PBEsol run on orthorhombic K3H2F (#71) finished: bulk modulus = 19 GPa
rVV10 run on triclinic SnPt3S4Se2Te2 (#1) finished: bulk modulus = 46 GPa
PET-OMAD-S (machine-learned potential) run on tetragonal SrMg2Sn2 (#139) finished: bulk modulus = 39 GPa
r²SCAN run on orthorhombic Pt2AlGe (#26) finished: bulk modulus = 164 GPa
PBEsol run on cubic Ir2Si (#225) finished: bulk modulus = 276 GPa
PBEsol run on hexagonal TiHf2B6 (#191) finished: bulk modulus = 264 GPa
PBEsol run on rhombohedral Hf2W3 (#166) finished: bulk modulus = 211 GPa
PBEsol run on orthorhombic Ba2Pd3 (#71) finished: bulk modulus = 63 GPa